According to PBEsol, monoclinic ordered Sc0.25Ga0.5Al0.25N (Pm, monoclinic) (+4.5% shear deformation between [100] and [010]) (remark: doubtful) has an orientationally averaged effective hole mass (harmonic average) of 0.729 m0.

According to r2SCAN, monoclinic Li2LaSbTe3S (Pm, monoclinic) has an orientationally averaged effective hole mass (harmonic average) of 0.326 m0.

According to HSE03, triclinic C10H7F2N3O (P-1, triclinic) (at 1.5 gigapascals) (remark: doubtful) has an orientationally averaged effective hole mass (harmonic average) of 1.971 m0.

According to rev-vdW-DF2, tetragonal VNbO5 (vanadium niobium oxide) (P4/nmm, tetragonal) has an orientationally averaged effective hole mass (harmonic average) of 2.342 m0.

At the LAK level, cubic SrTiO3 (Pm-3m, cubic) (+4.5% shear deformation between [001] and [110]) shows an orientationally averaged effective hole mass (harmonic average) of 1.206 m0, a median optical transition energy of 6.412 eV, an E_strain of 9.426 meV/atom and a shear stress σs of 5.479 GPa.

According to PBEsol+D3(BJ), orthorhombic AgHgS (silver mercury sulfide) (Ima2, orthorhombic) has an orientationally averaged effective hole mass (harmonic average) of 0.983 m0.

At the r2SCAN+SOC level, tetragonal PbSnMgSe3 (lead tin magnesium selenide) (I4mm, tetragonal) shows an orientationally averaged effective hole mass (harmonic average) of 0.161 m0.

According to mBEEF, dimorphite (As4S3) (-1% (001) biaxial strain) has an orientationally averaged effective hole mass (harmonic average) of 2.040 m0.

At the HISS level, C7H4Cl2O (P21) (+3% biaxial strain in the (001) plane, other dimensions held) (remark: doubtful) shows an orientationally averaged effective hole mass (harmonic average) of 3.285 m0.

According to r2SCAN, ZnInPSe (R3m) has an orientationally averaged effective hole mass (harmonic average) of 0.221 m0, a G_VRH of 31.21 GPa, a polycrystalline Young's modulus (Hill) of 80.83 GPa, an elastic stiffness constant C11 of 115.1 GPa and an elastic stiffness constant C12 of 44.89 GPa.

According to r2SCAN, rhombohedral TiSi4C5 (R3m, rhombohedral) (ε_[1-100] = +1%, uniaxial) has an orientationally averaged effective hole mass (harmonic average) of 0.835 m0, an E_strain of 1.358 meV/atom and a uniaxial stress (+ tensile, − compressive) of 4.087 GPa.

At the PBEsol level, rhombohedral AuVO3 (gold vanadium oxide) (R-3, rhombohedral) shows an orientationally averaged effective hole mass (harmonic average) of 1.612 m0 and a median optical transition energy of 2.340 eV.

At the TASK level, orthorhombic ordered Al0.25In0.75N (Amm2, orthorhombic) shows an orientationally averaged effective hole mass (harmonic average) of 0.545 m0.

According to r2SCAN, InGa6P3As4 (R3m) (+3% biaxial strain in the (0001) plane, other dimensions held) has an orientationally averaged effective hole mass (harmonic average) of 0.131 m0, an E_strain of 21.76 meV/atom and a mean in-plane stress σ∥ (positive = tensile) of 4.924 GPa.

According to PBEsol, triclinic Na4AuI2Cl (P-1, triclinic) has an orientationally averaged effective hole mass (harmonic average) of 0.929 m0.

According to PBEsol, Zr2Mo3WO16 (P1) (+1% biaxial strain in the (001) plane) (remark: doubtful) has an orientationally averaged effective hole mass (harmonic average) of 2.265 m0.